| crystal | case | functional | remark | result |
|---|---|---|---|---|
| bare (10-10) surface of wurtzite ZnO | ligand transfer O* + NbCl5 → O-NbCl4* + Cl*, which hands Cl to a top Zn atom (originally bonded to 3 O), 1.34 nm^2 surface supercell | r2SCAN+rVV10 | - | ΔZPE of activation from the adsorbed state -0.01 eV; ZPVE correction to the saddle-point energy relative to isolated reactants 0.02 eV; ZPVE correction to the adsorption energy before reaction 0.03 eV; ZPE(product) − ZPE(separated reactants) 0.02 eV |
| otherwise H-covered Si(110) | reaction GeH3SiH3(g) → GeH2SiH3* + H* (dissociative adsorption) at two bonded surface atoms (bare Si and bare Si), 1.25 nm² cell | r2SCAN+rVV10 | - | ΔZPE (adsorbed reactants → transition state) -0.01 eV; change in zero-point energy from the separated reactants to the transition state 0.00 eV; ZPE contribution to the adsorption energy of the intact reactant 0.02 eV; zero-point correction to the reaction energy (from the separated reactants to the product) 0.06 eV |
| NiAl(110) at a terrace F density of 1.1 per nm² | etch step *NiF + *F → NiF2(g) (the Ni is an adatom, and takes F from the terrace), 0.92 nm^2 surface supercell | r2SCAN+rVV10 | the saddle may be that of another motion | change in zero-point energy from initial state to transition state -0.01 eV |
| α-cristobalite SiO2(101) with 4.9 NH2 per nm² | reaction N-H* + ZrCl4 → N-ZrCl3* + HCl (first ligand exchange), 1.63 nm² cell | r2SCAN+rVV10 | the surface is metastable, as it has a lower form | ΔZPE (adsorbed reactants → transition state) -0.15 eV; change in zero-point energy from the separated reactants to the transition state -0.13 eV; ZPE contribution to the adsorption energy of the intact reactant 0.02 eV; zero-point vibrational energy (ZPVE) correction to the energy of reaction, from separated reactants to separated products -0.15 eV |
| AlN (000-1) surface, 2×2, Al adatoms, otherwise adsorbate-free | reaction SiH4(g) → SiH3* + H* (dissociative adsorption; SiH3 goes to the Al adatom and H to the N rest atom) at an adatom and the nearest rest atom (bare Al and bare N), periodic surface cell, 1.00 nm² | r2SCAN+rVV10 | - | zero-point vibrational energy (ZPVE) correction to the barrier height, measured from the adsorbed state -0.10 eV; ΔE_ZPE of the TS with respect to the separated reactants -0.04 eV; change in zero-point energy on adsorption, before reaction 0.07 eV; ZPE contribution to the overall reaction energy, from the separated reactants to the product 0.11 eV |
| 4H-SiC(0001), with one H on each top Si atom | etch step (*C)2SiF2 + HF(g) → (*C)SiF3 + *CH (HF breaking the Si-C back bond; once the site has reacted with 1 HF), 0.98 nm² cell | r2SCAN+rVV10 | on the hexagonally stacked one of this polytype's two terraces | ZPE correction to Ea (adsorbed state → TS) -0.09 eV; ΔE_ZPE of the transition state vs. separated reactants -0.04 eV; change in zero-point energy upon adsorption, before reaction 0.05 eV |
| Si0.5Ge0.5(100)-(2×1), with one F on each dimer atom | etch step (*Ge)(*Si)SiF2 + HF(g) → (*Si)SiF3 + *GeH (HF breaking the Si-Ge back bond; once the site has reacted with 1 F2), at a site where one Si atom starts bonded to F at 1.59, F at 1.59, Si at 2.34, Ge at 2.38 Å, 1.22 nm² cell | r2SCAN+rVV10 | one random arrangement of the alloy | ΔZPE of activation from the adsorbed state -0.11 eV; ZPVE correction to the saddle-point energy relative to isolated reactants -0.04 eV; ZPVE correction to the adsorption energy before reaction 0.08 eV; ZPE(product) − ZPE(separated reactants) 0.03 eV |
| Re(0001) with 3.8 Cl/nm² on the terrace | etch step *ReCl + *Cl → ReCl2(g) (the Re is an adatom, and takes Cl from the terrace), 1.05 nm^2 surface supercell | r2SCAN+rVV10 | - | change in zero-point energy from initial state to transition state -0.02 eV |